Simulation summary

| compound | symmetry | case | functional | net p spin on the atom (in its PAW sphere) [electrons] |
|---|---|---|---|---|
| α-quartz SiO$_{2}$ | P3$_{2}$21 | S dopant on an O site, charge +1, spin 1/2, about C1 symmetry, nucleus: O with 2 Si at 1.62 Å, 3.31 Å from the atom with the most spin | HSE06 | 0.009 |